Relaxed structures from a DFT study of these cases:
- solid Ce(dmap)4; molecular crystal
- gaseous Ce(dmap)4

They can include metastable forms, forms that only their symmetry keeps from distorting, and reference structures, such as a clean host or a free molecule. Many lattices were held, and may come from another functional.

The crystal (CeC20H48N4O4), relaxed in rev-vdW-DF2 with the lattice free:
{"group": "P6_122", "cell": {"a": 9.896, "c": 46.333}, "sites": [["C", "12c", 0.0153, 0.1998, 0.4586], ["C", "12c", 0.033, 0.2892, 0.8795], ["C", "12c", 0.0499, 0.2653, 0.6978], ["C", "12c", 0.0609, 0.3136, 0.1592], ["C", "12c", 0.0711, 0.5085, 0.9091], ["C", "12c", 0.0971, 0.3326, 0.1916], ["C", "12c", 0.1415, 0.3624, 0.7933], ["C", "12c", 0.1641, 0.4062, 0.1117], ["C", "12c", 0.1865, 0.5902, 0.1478], ["C", "12c", 0.2485, 0.5293, 0.62], ["Ce", "6a", 0, 0.4572, "1/3"], ["H", "12c", 0.0013, 0.3418, 0.6933], ["H", "12c", 0.0037, 0.0889, 0.4662], ["H", "12c", 0.0125, 0.2005, 0.2313], ["H", "12c", 0.021, 0.2028, 0.9518], ["H", "12c", 0.0394, 0.1988, 0.678], ["H", "12c", 0.0487, 0.3846, 0.1038], ["H", "12c", 0.0524, 0.2351, 0.8991], ["H", "12c", 0.0554, 0.357, 0.5119], ["H", "12c", 0.0562, 0.5105, 0.7555], ["H", "12c", 0.0578, 0.2059, 0.1519], ["H", "12c", 0.0741, 0.4926, 0.0252], ["H", "12c", 0.0806, 0.4292, 0.2], ["H", "12c", 0.0856, 0.2635, 0.8609], ["H", "12c", 0.1151, 0.4735, 0.9281], ["H", "12c", 0.1216, 0.4858, 0.2578], ["H", "12c", 0.1276, 0.3023, 0.3922], ["H", "12c", 0.1378, 0.293, 0.4614], ["H", "12c", 0.1586, 0.4864, 0.6027], ["H", "12c", 0.1913, 0.5013, 0.6413], ["H", "12c", 0.2009, 0.4263, 0.7731], ["H", "12c", 0.208, 0.586, 0.9959], ["H", "12c", 0.2494, 0.5049, 0.4006], ["H", "12c", 0.2828, 0.5989, 0.0312], ["H", "12c", 0.3211, 0.6569, 0.6179], ["N", "12c", 0.1115, 0.4598, 0.8822], ["N", "12c", 0.1844, 0.4431, 0.1426], ["O", "12c", 0.1172, 0.3697, 0.3044], ["O", "12c", 0.1592, 0.4701, 0.8147]]}

A free molecule (20 C, 1 Ce, 48 H, 4 N and 4 O atoms), relaxed in rev-vdW-DF2:
77
pbc="F F F"
H -3.566 -3.252 0.528
H -4.61 -2.302 1.622
H -4.179 -1.658 0.01
H -4.334 2.177 -2.38
H -3.516 3.153 -1.128
H -4.162 1.541 -0.718
H 4.689 -1.943 -1.85
H 4.311 -0.305 -1.24
H 3.823 -0.778 -2.89
H 4.03 0.422 1.947
H 3.259 0.877 3.491
H 4.255 2.068 2.608
H -2.245 -2.182 2.339
H -1.879 2.124 -2.689
H 2.279 -2.492 -1.968
H 1.845 2.549 2.318
H -0.077 0.57 3.68
H -1.709 0.206 4.37
H -0.82 -1.018 3.407
H -2.232 2.402 1.435
H -0.928 2.51 2.655
H -2.613 2.228 3.194
H 0.56 -0.563 -3.639
H -0.943 -0.244 -4.595
H -0.263 1.003 -3.499
H -1.891 -2.459 -1.784
H -0.397 -2.529 -2.768
H -1.975 -2.292 -3.583
H 2.15 -3.37 2.451
H 0.488 -2.715 2.57
H 1.878 -1.589 2.599
H 1.37 -4.48 0.342
H -0.238 -3.676 0.548
H 0.675 -3.456 -0.957
H 2.438 3.435 -2.062
H 0.837 2.733 -2.458
H 2.244 1.647 -2.249
H 1.283 4.517 -0.117
H -0.245 3.67 -0.589
H 0.408 3.471 1.049
H -3.328 0.397 1.082
H -3.579 -0.145 2.777
H -3.086 -0.486 -1.626
H -3.063 0.052 -3.34
H 3.189 -1.315 0.713
H 3.372 -3.023 0.187
H 3.225 1.404 -0.17
H 3.27 3.116 0.376
O -1.507 -1.527 0.526
O -1.439 1.486 -0.776
O 1.609 -0.631 -1.375
O 1.337 0.672 1.625
C -3.805 -2.235 0.872
C -3.665 2.13 -1.505
C 3.936 -1.138 -1.857
C 3.534 1.242 2.49
C -2.556 -1.574 1.457
C -2.317 1.506 -1.87
C 2.59 -1.633 -1.326
C 2.283 1.702 1.739
C -1.03 0.055 3.503
C -1.871 2.008 2.395
C -0.424 -0.076 -3.626
C -1.385 -2.053 -2.671
C 1.492 -2.521 2.164
C 0.771 -3.567 0.131
C 1.764 2.567 -1.888
C 0.683 3.587 -0.008
C -2.863 -0.146 1.922
C -2.501 0.07 -2.377
C 2.721 -2.12 0.122
C 2.643 2.195 0.332
N -1.627 0.57 2.267
N -1.205 -0.61 -2.507
N 1.4 -2.377 0.711
N 1.433 2.416 -0.471
Ce 0 0 0
